We ran DFT-r2SCAN on CsAcSe2 (space group P63/mmc) (on the lattice of CsAcS2) and found that its low-frequency dielectric constant is 10. When Pb2 S1 Se1 Te2 Zn2 (space group Pm) is calculated with PET-MAD-S 1.6 (machine-learned potential), the lowest Γ-point phonon frequency excluding acoustic modes (imaginary reported as negative) is 34.97 cm-1. We ran DFT-HSE06 on Ni1 Sb1 Sc2 (space group Amm2) and found that its electronic density of states near the Fermi level (within about 0.2 eV) is 0.385 states/eV per atom and its Fermi velocity averaged over the Fermi surface is 4.101 10⁵ m/s. We ran SevenNet-0 (machine-learned potential) on Ge2 Ir2 Mg1 Y1 (space group P-3m1) (remark: without LO-TO splitting) and found that its ω_max(Γ) is 272 cm-1.